First-principles data

Crystal	Symmetry	Case	Theory	Calculated bandgap energy [eV]
MnCo2Sn	Fm-3m	-1.5% uniaxial strain along [110]	HSE06	0.00
InAl₃N₃P	Amm2	-	HSE06	0.00
CrReNi₈	P4/m	-	r2SCAN	0.00
NbFe2In	Fm-3m	+1% biaxial strain in the (110) plane	r2SCAN	0.20